EuNi₄Sb₂ in P4₂/mnm, tetragonal by DFT-PBEsol => density of states within about 0.4 eV of the Fermi energy 1.664 states/eV per atom, spin polarisation near the Fermi level 46.67 %, Hill-averaged shear modulus GH 47.94 GPa, Hill-averaged Young's modulus 127.3 GPa, largest single-site spin moment (m_max) 6.632 μB, energy relative to the R-3m phase 26.00 meV/atom
MoNiCuAl in P4mm, tetragonal by r2SCAN+rVV10 => density of states within about 0.2 eV of the Fermi energy 0.489 states/eV per atom, mean Fermi velocity ⟨vF⟩ 4.764 10⁵ m/s
CrCo₂Se₄ in C2/m, monoclinic by optB88-vdW (remark: doubtful: it includes the strain energy of another functional's geometry) => E_f -0.28 eV/atom
PbBi₂O₆ in P-31m, trigonal by MACE-MPA-0 (machine-learned potential) => K0 66 GPa
Mn6Te5S in R3, +0.8% uniaxial strain along [11-20] by HISS => calculated Eg (direct) 2.025 eV, largest single-site spin moment (m_max) 4.625 μB
TiHf₂VO₈ in C222, orthorhombic, same cell size and shape as TiHf₂NbO₈ by SOGGA11 => magnetic moment per atom 0.08 μB/atom
Hf₃Ti₂In₃ in Immm, orthorhombic, +1.2% [001]/[100] shear strain by HSEsol+SOC => calculated electronic band gap 0.00 eV
Ca₂HgO₂Br₂ in C2/m, monoclinic by DFT-r2SCAN => orientationally averaged effective hole mass (harmonic average) 1.149 m0
Cd₅Pb₂S₆Se in R3m, rhombohedral by DFT-PBEsol => orientationally averaged effective hole mass (harmonic average) 1.252 m0
TiNiCu₂ in P4/nmm, tetragonal by EAM (force field) (remark: doubtful: it relaxed to a cell whose proportions differ from the given one's by over 8%) => stiffness matrix element C11 114.9 GPa, stiffness matrix element C12 117.7 GPa, stiffness matrix element C13 96.82 GPa, stiffness matrix element C33 119.9 GPa, stiffness matrix element C44 76.84 GPa
ordered Mg₀.₅Zn₀.₅SnO₂ in Pmm2, orthorhombic by r2SCAN+rVV10 => calculated electronic band gap 0.00 eV
ScAuGa in P-6m2, hexagonal by OFR2 => calculated electronic band gap 0.00 eV
Pt₂RhCo₄Ni in P4/mmm, tetragonal by DFT-PBEsol => E_f -0.02 eV/atom
C₈H₆Se₂ in P2₁/c, monoclinic, pressure: 1 GPa by r2SCAN+D3(BJ) => orientationally averaged effective hole mass (harmonic average) 1.925 m0
tetragonal TiRh, +3% strain along the [001] axis, no transverse cell relaxation by DFT-r2SCAN => mean Fermi velocity ⟨vF⟩ 3.592 10⁵ m/s, strain-induced change in total energy 10.24 meV/atom, stress along the uniaxial loading direction (positive for tension) 8.278 GPa
SrBi₃Fe₃TiO₁₂ in R3, rhombohedral by DFT-HSE06 => cell volume per atom 12.5 Å³/atom
Cr₂Ir₂CoNi in Pm, monoclinic by MS2 (remark: doubtful: it includes the strain energy of another functional's geometry) => E_f -0.03 eV/atom
Au2Ag6As in Immm by DFT-PBEsol => K0 126 GPa
MgLaCo₂Sb₂ in P-3m1, trigonal by MS0 => cell volume per atom 19.5 Å³/atom
Sc₈TeO₃ in I4mm, tetragonal by DFT-r2SCAN => density of states within about 0.4 eV of the Fermi energy 0.880 states/eV per atom
HfPtS₃Te in P3m1, trigonal, +3% strain applied along the [0001] axis by rev-vdW-DF2 => optical transition energy (median) 2.624 eV, strain-induced change in total energy 1.476 meV/atom, stress along the uniaxial loading direction (positive for tension) 0.759 GPa
Xe in Fm-3m by rVV10 => cell volume per atom 54.3 Å³/atom
cytosine monohydrate (C₄H₇N₃O₂) in P2₁/c, monoclinic by r2SCAN+D3(BJ) => orientationally averaged effective hole mass (harmonic average) 4.496 m0
ZrRuCoIn in F-43m, cubic by MACE-MPA-0 (machine-learned potential) => E_f -0.31 eV/atom